Computed values

HSE06@PBE gives a sheet of Sn2S3Se (biaxial strain ε_∥ = +3%) (remark: doubtful) an electron affinity of 5.03 eV.